RbAuC2 (P4/mmm) by r²SCAN shifted to the HSE06 gap → Abbe number V<sub>d</sub> 9.4
triclinic C<sub>11</sub>H<sub>17</sub>N<sub>5</sub>S<sub>2</sub> (P-1, No. 2) by r²SCAN+rVV10 shifted to the HSE06 gap → Abbe number V<sub>d</sub> 8.8
triclinic K<sub>2</sub>RaBr<sub>6</sub> (P-1, No. 2) by r²SCAN+rVV10 shifted to the HSE06 gap → Abbe number V<sub>d</sub> 5.9
triclinic C<sub>13</sub>H<sub>8</sub>Br<sub>2</sub>INO (P-1, No. 2) by r²SCAN+rVV10 shifted to the HSE06 gap → Abbe number V<sub>d</sub> 4.6
triclinic C<sub>18</sub>H<sub>16</sub>N<sub>2</sub>O (P-1, No. 2) by r²SCAN+rVV10 shifted to the HSE06 gap → Abbe number V<sub>d</sub> 8.1
monoclinic C<sub>22</sub>H<sub>10</sub>F<sub>6</sub> (P2<sub>1</sub>/c, No. 14) by r²SCAN+rVV10 shifted to the HSE06 gap → Abbe number V<sub>d</sub> 7.2
monoclinic SrPdF<sub>5</sub> (C2/c, No. 15) by r²SCAN shifted to the HSE06 gap → Abbe number V<sub>d</sub> 5.0
KGdCuO3 (C2/m) by r²SCAN shifted to the HSE06 gap → Abbe number V<sub>d</sub> 12